Crystal & Symmetry & Case & Method & Remark & Work function [eV] \\
\hline
Ni2GeSi & P21/m & (001) surface, 5.8 Å film & PBE & - & 4.3 \\
(0001) D019 NbCo₃ surface & - & 8.3 Å film & PBEsol & - & 5.1 \\
(112̄0) FeCo surface & P6̄m2 & 8.5 Å film & PBEsol & doubtful & 4.6 \\
(110) RuIrCo₃ surface & I4mm & 3.7 Å film & r²SCAN & - & 4.9 \\
(100) ordered Ta₀.₂₅Nb₀.₇₅S₂ surface & Cmmm & 4.2 Å film & WC & - & 5.3 \\
(110) CuSn₄ surface & Ccce & 11.3 Å film & PBEsol & - & 4.1 \\
(001) AuCuSn₂ surface & Pnnm & 6.5 Å film & PBE & - & 4.4 \\
(001) Ni₃Sn₄ surface & C2/m & 9.9 Å film & LDA & - & 4.6 \\